r2SCAN+rVV10 gives pseudomorphic W on Ta(110) a biaxial misfit strain (positive if stretched) (against its own bcc (110)) of 4.2 %. r2SCAN+rVV10 predicts that pseudomorphic Ti on bare WC(0001), ending in W has a biaxial misfit strain (positive if stretched) (against its own hcp (0001)) of -0.7 %.